First-principles data

elementary step *H2 → 2 *H on Ru(10-15) in the presence of 2.4 adsorbed EtCp per nm², surface cell area 1.69 nm² by RPBE//rev-vdW-DF2 (remark: not checked against measurements; it may split as it lands) => reaction energy at infinite separation of the adsorbed species -0.54 eV
bond scission of adsorbed CH3CHCH2 that gives CH3CHCH* and H* on molybdenum (111) by r2SCAN+rVV10//rev-vdW-DF2 (remark: not checked against measurements) => reaction energy at infinite separation of the adsorbed species -0.18 eV
amorphous SiO2 film surface with an areal OH density of 4.1/nm², reaction Ru(chd)(CO)3 → Ru(chd)(CO)2* + CO (Ru(chd)(CO)3 = tricarbonyl(1,3-cyclohexadiene)ruthenium) at a full inhibitor layer of butylphosphonic acid (bound by BuPO3H2 + OH* → PC4H10O3* + H2O; 3.4 per nm²), less one molecule per cell,, 1.45 nm² supercell by optB88-vdW//r2SCAN+rVV10 (remark: not checked against measurements; one patch of a glass that a learned potential made; the slab has a lower form) => ΔEr for forming the adsorbed products from the non-interacting reactants 0.64 eV, reaction energy including product desorption, relative to the separated reactants 0.85 eV